Computed values

Calculations on thermal ALD of Ru on Ru(0001) from RuO4, then Si2H6 (doses: 10 Pa for 2 s then 100 Pa for 10 s, with 5 s purges) with a mean-field microkinetic model on RPBE//rev-vdW-DF2 (worse than guessing on published processes) (remark: this model missed its lab check; no growth of Ru, with solid SiO2 favoured; that may be false, as this functional puts deposition too far uphill) yield a net Ru growth per cycle (100 °C) of 0.00 atoms/nm², a net Ru growth per cycle (200 °C) of 0.00 atoms/nm² and a net Ru growth per cycle (300 °C) of 0.00 atoms/nm².
Calculations on thermal atomic layer deposition of RuSi from sequential pulses of RuCl₄ and then SiH₂I₂ on the Ru/Si-terminated (110) surface of CsCl-type RuSi (doses: 10 Pa for 2 s then 100 Pa for 10 s, with 5 s purges) with a mean-field microkinetic model on r2SCAN+rVV10//rev-vdW-DF2 (worse than guessing on published processes) (remark: this model missed its lab check; growth from the precursor alone may be false; some by-products' volatility is assumed; the precursor may be bound too weakly, as this method favours another spin; self-limited growth, off the film's composition; the amount may depend on the film's assumed reach) yield a net Ru growth per cycle (300 °C) of 10 atoms/nm² and a net Si growth per cycle (300 °C) of 15 atoms/nm².